Computed values

According to r2SCAN meta-GGA, Sc2Pd5Ge3 (Cmc21) has a formation energy from the elements of -0.75 eV atom⁻¹.